Calculated properties

* Lu2Sc6N7 (Fm-3m): DFT-r2SCAN atomic volume 12.8 Å³/atom
* B2 FeCo (Pm-3m): r2SCAN with the RPA's correction RPA-corrected mean E_vac for a set of vacancies 1.74 eV
* TlGaSe2 (I4/mcm), temperature: 300: PET-OMAD, anharmonic (SCPH), on a structure that the potential relaxed and DFT didn't static frequency of the softest supercell mode at 300 K from SCPH with an MLIP 15 cm⁻¹, lowest static phonon frequency among unit-cell-doubling modes at 300 K from SCPH using a machine-learning interatomic potential 15 cm⁻¹, anharmonicity measure σ including zero-point motion at 300 K from SCPH with a machine-learned potential 0.27, vibrational free energy F_vib at T = 300 K (SCPH, ML potential) -63.5 meV per atom, dynamical stabilization temperature (SCPH, machine-learned potential) 0.0 K, degree of anharmonicity σ at 300 K from SCPH with a machine-learning interatomic potential, neglecting zero-point vibrations 0.27
* Cu3As5TeO18 (#150): DFT-r2SCAN maximum local moment m_max 0.54 μ_B, magnetization 0.08 T, abs(P(E_F)) 100 %, energy by which FM order is favored over the best competing order 7 meV per magnetic atom
* Ba2La7As3S6 (I4/mmm), (001) surface: DFT-r2SCAN surface formation energy 0.32 J/m2
* AsP2 (#36): DFT-HSE06 computed energy band gap 1.24 eV
* WOS (#160): r2SCAN+D4 G 52 GPa, E 128 GPa
* Ni5OF8 (#2): r2SCAN+U bulk elastic modulus 108 GPa